First-principles data

| Compound | Symmetry | System | Theory | Remark | Result | observed |
|---|---|---|---|---|---|---|
| TiSb2 | I4/mcm | (101) surface, 10.8 Å film | GGA-PBEsol | - | work function φ 4.25 eV | - |
| Y2Sc3N5 | C2/m | neutral N vacancy (next to 2 Sc and 4 Y), 30-atom cell, from the pure elements | r²SCAN | - | ΔEf 3.88 eV | - |
| tetragonal SnO | - | free-standing 2D crystal, 1L | r2SCAN+D3(BJ) | doubtful: it includes the strain energy of another functional's geometry | enthalpy of formation -1.35 eV atom⁻¹ | - |
| ferroelectric LiNbO3 | R3c | (11-20) slab, film 5.2 angstroms in thickness | GGA-PBE | - | EA 2.77 eV | LiNbO3 (R3c): electron affinity = 1.5 eV |
| orthorhombic MoAl2 | Cmmm | (010) slab, film 6.1 angstroms in thickness | GGA-PBE | - | work function φ 4.28 eV | - |
| trigonal ordered Mg0.125Zn0.875O | P3m1 | neutral missing oxygen atom (site 7 of 8), 48-atom supercell, elemental reference states | r²SCAN | doubtful: it includes the strain energy of another functional's geometry | ΔEf 4.11 eV | - |
| rhombohedral MgZnSnGeO6 | R3 | cadmium replacing zinc, 1 of 4 replaced | GGA-PBEsol | - | lattice parameter along the a axis 5.178 angstrom; lattice constant c 14.03 angstrom; mean dopant-site bond length (CN = 3) 2.141 angstrom; relative change in volume per atom 2.069 % | - |
| monoclinic Ni2AuAg | C2/m | (010) slab, film 6.9 angstroms in thickness | GGA-PBE | - | average DOS within approximately ±0.2 eV of the Fermi level 1.134 states/eV per atom; spin polarization ratio near the Fermi energy -64.87 %; maximum spin magnetic moment on a single atom 0.651 Bohr magnetons | - |